Calculated properties

At the DFT-LDA level, perovskite KNbO3 (stress-free, space group R3m, pseudocubic axes a ≤ b ≤ c) (remark: not checked against measurements; one mode may be slightly unstable) shows a polar displacement parallel to a averaged over niobium sites of 0.078 Å, a site-averaged Nb polar displacement δ_b of 0.078 Å and a mean polar off-centring of niobium along the c axis of 0.080 Å.